Simulation summary

Co3 Cs4 F10 (P-1, no. 2), at 300 K; r2SCAN+U; third-order force as a percentage of the second-order force for classical thermal displacements: 28; four-phonon scattering as a percentage of all scattering of heat-carrying phonons: 19; tunnelling contribution as a percentage of thermal conductivity: 42